Task: estimate the r²SCAN result for Ta₅Nb₂Co₆ intermetallic (R3̄m, No. 166).
Answer: n(Ta 5d) per atom summed over filled states 4.1, Ta 5d-band center vs. E_F (occupied states) -2.52 eV, n(Nb 4d) per atom summed over filled states 4.4, Nb 4d-band center vs. E_F (occupied states) -2.43 eV, n(Co 3d) per atom summed over filled states 7.8 and Co 3d-band center vs. E_F (occupied states) -2.18 eV

Task: estimate the r²SCAN result for La₇Ir₂Sn₂ intermetallic (Imm2, No. 44).
Answer: n(La 5d) per atom summed over filled states 2.1, La 5d-band center vs. E_F (occupied states) -1.83 eV, n(La 4f) per atom summed over filled states 0.2, La 4f-band center vs. E_F (occupied states) -1.69 eV, n(Ir 5d) per atom summed over filled states 8.0 and Ir 5d-band center vs. E_F (occupied states) -2.68 eV

Task: estimate the r²SCAN+U result for CrV3Sb2(PO4)6 (P1).
Answer: electric field gradient V_zz at Cr 0.79 ×10²¹ V/m², EFG asymmetry parameter η at the Cr site 0.38, size of the Cr NMR quadrupolar coupling C_Q 2.85 MHz and Cr NQR frequency ν_NQR (highest line) 1.46 MHz

Q: What does r²SCAN+rVV10 give for Ag(C₂H₆N₂S)(CN) (P1̄, No. 2)?
A: The elastic tensor component C11 is 20.2 GPa, the elastic tensor component C12 is 15.8 GPa, the elastic tensor component C13 is 12.6 GPa, the elastic tensor component C22 is 28.3 GPa, the elastic tensor component C23 is 21.8 GPa and the elastic tensor component C33 is 43.6 GPa.